Computed values

Crystal & Symmetry & Case & Theory & Remark & Result & measured \\
\hline
C$_{3}$H$_{5}$N$_{9}$ & P-1 & - & rVV10 & - & electron effective mass 2.42 m_e & - \\
Hg1 Mg2 Se1 Te3 Zn1 & Pmm2 & - & PET-OMat-S (machine-learned potential) & - & formation energy -0.64 eV/atom & - \\
Ca3FeNb2O9 & P-3m1 & at 12 GPa & DFT (LDA) & - & largest spin moment on one atom 0.000 μB & - \\
Nb2Co3Al3 & P4mm & +0.75% uniaxial strain along [110] & v2-sregTM & - & calculated band gap 0.00 eV & - \\
MgCd3SeTe3 & P3m1 & -3.6% biaxial strain in the (0001) plane, other dimensions held & HSEsol & - & calculated smallest direct gap 1.329 eV; median energy of the optical transitions 5.519 eV & - \\
Bi1 O8 Sb1 Sc2 & Cmmm & - & DFT (r2SCAN) & - & hole mass (harmonic mean over directions) 1.713 m_e; shear modulus (Hill average) 88.50 GPa; Young's modulus (Hill average) 228.0 GPa; Poisson's ratio (Hill average) 0.288; longitudinal speed of sound in a polycrystal 6.975 km/s & - \\
C$_{6}$H$_{16}$Al$_{2}$Cl$_{4}$N$_{2}$ & P-1 & under uniaxial strain of +1% in the [010] direction & DFT (LDA) & - & calculated smallest direct gap 5.434 eV & - \\
SnC6Si & Amm2 & - & PET-OMAD-S (machine-learned potential) & - & formation energy 0.77 eV/atom & - \\
ordered Ga$_{0.875}$Al$_{0.125}$N & Cm & P = 2 GPa & DFT-PBEsol & - & electron effective mass 0.19 m_e & - \\
Co1 Ni4 Pd3 & P4/mmm & - & SevenNet-l3i5 (machine-learned potential) & - & elastic constant C44 93.70 GPa; Poisson's ratio (Hill average) 0.363; longitudinal speed of sound in a polycrystal 5.160 km/s; transverse speed of sound in a polycrystal 2.389 km/s; elastic Debye temperature 343.6 K & - \\
Heusler MnCo$_{2}$Si & Fm-3m & +1.2% biaxial strain parallel to (001) & hybrid DFT (HSE06) & - & calculated band gap 0.00 eV & unstrained MnCo2Si (full-Heusler, Fm-3m): band gap = 0 eV (metallic, no gap) \\
B1 Ga2 N3 & Imm2 & - & DFT-PBEsol & - & volume 9.3 Å³/atom & - \\
C$_{10}$H$_{8}$I$_{2}$N$_{2}$Pt & C2/c & P = 2 GPa & rVV10 & doubtful: the cell may not be fully relaxed & electron effective mass 2.64 m_e & - \\
Fe5 Ga1 Ti4 & P4/mmm & - & PET-OMat-S (machine-learned potential) & - & lowest optical phonon at the zone centre (negative if imaginary) 74.10 cm⁻¹ & - \\
Se4 Ti1 W1 & Cmmm & - & GFN1-xTB (tight binding) & - & volume 21.4 Å³/atom & - \\
S6 Ta1 W2 & Cm & under uniaxial strain of +0.8% in the [010] direction & GAM & - & density of states within about 0.2 eV of the Fermi level 0.301 states/eV per atom & - \\